Compound & Symmetry & Theory & 3D migration barrier of interstitial H (HSE06) [eV] \\
\hline
Ga₅O₁₂Sm₃ garnet & - & a search for hops corrected in HSE06 (with a learned potential, which alone relaxed some or all structures) & 0.42 \\
triclinic CaO₈P₂Zn₂ & P1̄ & HSE06 (on a learned potential's structures, which DFT didn't relax again where its forces were small, with any size correction from that potential's own relaxations, and in HSE06's lattice) & 0.862 \\
LiNbO3-type O₃TiZn & R3c & a search for hops corrected in HSE06 (with a learned potential, which alone relaxed some or all structures) & 0.648 \\